symmetric [11̄00] tilt GB on the (112̄5) plane in hcp Ru / GGA-PBEsol (remark: the same calculation in r2SCAN missed its lab check) / σ_GB (grain boundary energy) 2.286 J/m2
short-circuited SrRuO₃/BaTiO₃/SrRuO₃ (001) capacitor with a tetragonal P4mm film and SrO-terminated electrodes, thickness 17 cation planes, terminated by TiO₂, in-plane biaxial strain -3%, SrRuO₃ in the cubic perovskite structure strained to match the ferroelectric, abrupt junctions, single-domain state, plane 1 at the interface that P points away from / r2SCAN+rVV10 (remark: not checked against measurements) / layer-averaged cation Bader charge (cation layer 1) 2.29 e / layer-averaged cation Bader charge (cation layer 2) 1.56 e / layer-averaged cation Bader charge (cation layer 3) 2.28 e / layer-averaged cation Bader charge (cation layer 4) 1.56 e / layer-averaged cation Bader charge (cation layer 5) 2.28 e / layer-averaged cation Bader charge (cation layer 6) 1.56 e
amorphous phase of In-Ga-Zn-O with 4:1:1 cation stoichiometry, In atom (bonded to 6 O; 3.76 Å from the defect) at an O vacancy holding one H (charge +1; as H on metal; the missing O was bonded to 3 In and 1 Zn; nearest metals Zn at 1.9 Å, In at 2.1 Å, In at 2.2 Å, In at 2.4 Å and In at 3.6 Å) / HSE06 on r2SCAN geometries (remark: such values missed their lab check, which had only other elements; a learned potential made the glass) / quadrupole coupling constant C_Q of ¹¹⁵In -308 MHz
HfO₂:Mg (Pca2₁, 3.12% cation-site substitution, 1.56% of O sites vacant for charge balance), biaxially strained (+1%) (111) film, single Hf₃₁MgO₆₃ SQS, coherent polarization reversal by exchange of the polar and nonpolar spacer layers / r2SCAN+rVV10 (remark: not checked against measurements) / energy difference between the reversed and initial states at fixed dopant positions 14.5 meV per formula unit / P_s along c (ΔP/2) 48.7 μC cm⁻² / out-of-plane component of the spontaneous polarization (P_s) 28.1 μC cm⁻²
amorphous In-Ga-Zn oxide (In:Ga:Zn = 1:1:2), O atom (neighbours Ga at 1.82 Å (which has 4 O), Ga at 1.85 Å (3 O), Zn at 1.97 Å (4 O); 3.39 Å from the defect) at an O vacancy (charge +1; the missing O was bonded to 2 Ga and 1 Zn; nearest metals Ga at 1.9 Å, Zn at 2.6 Å, Ga at 2.9 Å, Zn at 3.1 Å and Zn at 3.2 Å) / LAK on r2SCAN geometries (remark: not checked against measurements; a learned potential made the glass; this form is never the stable one in HSE06) / A_iso(¹⁷O) -69.3 MHz / ¹⁷O hyperfine tensor eigenvalue closest to zero -58.0 MHz / oxygen-17 principal hyperfine parameter A of intermediate magnitude -58.2 MHz / oxygen-17 principal hyperfine parameter A of largest magnitude -91.8 MHz
iPrOH adsorbed on amorphous InGaZnO4 with 6.9 OH per nm², coverage 0.86 per nm², intact / r2SCAN+rVV10 (remark: one small patch, and a learned potential made the glass; the surface is metastable, as it has a lower form) / d_min(O_ads-Ga_surf) 2.11 angstrom / minimum H···O distance of the O–H···O hydrogen bonds donated by the adsorbate 1.65 angstrom / largest O-H bond length change upon adsorption 0.032 angstrom / largest C-O bond length change upon adsorption 0.017 angstrom
MgO:Be (rock salt, 4 Be_Mg in 16 f.u.), (111) layer, ε_biaxial = -2%, one quasi-random configuration, SG P1, pseudocubic setting with a ≤ b ≤ c / r2SCAN+rVV10 (remark: not checked against measurements; for one orientation of the dopants) / length of lattice vector a 4.082 angstrom / unit-cell edge length b 4.104 angstrom / unit cell parameter c 4.180 angstrom / unit-cell volume per formula unit (V/Z) 17.49 Å³ / maximum deviation from 90° of the angles between lattice vectors 2.3 degrees
(101) face of alpha-cristobalite SiO₂ carrying 4.9 hydroxyls per square nanometre as single silanols, N atom (in AlClH2N; bonded to 2 H and Al; accepting an H bond from O) of the adsorbed product of the step O-AlCl2* + NH3 → O-AlCl(NH2)* + HCl (earlier: AlCl3 monomer binds at O-H and loses Cl as HCl), surface coverage 0.61 nm⁻² / PBEsol ΔSCF on r2SCAN+rVV10 geometries (remark: not checked against measurements; the product may have lower forms) / N 1s binding energy shift relative to N bonded to 3 H in gas-phase NH₃ -1.20 eV
HfO₂:Sr (Pca2₁, 6.25% cation-site substitution, 3.12% of O sites vacant for charge balance), ε_biax = -2%, (001) film, one Hf₃₀Sr₂O₆₂ SQS, monodomain, axes: 1 long, 3 along P (P = 0 in fluorite) / r2SCAN+rVV10 / clamped-ion term e33^(0) 0.56 C/m2 / internal-strain contribution to the piezoelectric constant e33 -1.53 C/m2 / elastic constant C33 without internal-strain relaxation 442 GPa
dissociation of adsorbed CH₃CHCHC into adsorbed CH₂CHCHC and H on the Co/Si-terminated CoSi(100) surface / rev-vdW-DF2 (remark: this method missed its lab check) / activation barrier relative to the adsorbed reactant 1.01 eV
amorphous Si₃N₄ with surface densities of 4.3 NH₂ and 4.3 NH per nm², reaction Mo(CO)6 → MoC6O6(NH2)* (in which the surface's Si-N bond parts, with what it took from the surface in brackets) at a full inhibitor layer of CF3COOH (bound by CF3COOH + NH2* → C2O2F3* + NH3; 3.4 per nm²), 1.16 nm² supercell, gas pressure 10 Pa / transition-state theory on r2SCAN+rVV10 (remark: not checked against measurements; its edge-sharing tetrahedra may be unusually reactive; one patch of a glass that a learned potential made; the slab has a lower form; with estimated vibrations) / log10 of the net turnover frequency in s⁻¹ at 150 °C, neglecting competing reactions -19.7 / log10 of the net turnover frequency in s⁻¹ at 250 °C, neglecting competing reactions -16.0 / log10 of the net turnover frequency in s⁻¹ at 350 °C, neglecting competing reactions -13.5
aqueous cleavage of the Si-O bond of Si(OH)3-OC2H5 (a cluster model of deposited SiO2) by F⁻, explicit solvation by 3 further H2O, 1 mol dm⁻³ etchant, by an associative mechanism / ωB97M-V/SMD//B3LYP-D4 (remark: this method missed its lab check; the change with temperature is unreliable) / Δ‡G at 80 °C (greatest increase from the reactants or any preceding local minimum) 87.7 kJ mol⁻¹ / log10 of the Eyring rate constant per bond (s⁻¹) at 80 °C and 1 M etchant -0.1